Formula; System; Functional; Remark; Total binding energy of the two co-adsorbed molecules before reaction (negative if bound) [eV]
a-SiO2, surface OH number density = 4.1 per nm²; "etch step (*O)2SiF2 + HCl(g) + H2O(g) → (*O)SiClF2 + *OH + H2O(g) (HCl breaking the Si-O back bond, with H2O as the proton's relay; once the site has reacted with 1 HF), at a site where one Si atom starts bonded to F at 1.57, F at 1.58, O at 1.59, O at 1.61 Å, 1.45 nm² cell"; ωB97M-V//r2SCAN+rVV10 with a CCSD(T) cluster correction; "not checked against measurements; a proton is already shared or passed in the adsorbed state; one patch of a glass that a learned potential made; one site of one small amorphous model; the surface is metastable, as it has a lower form"; -0.97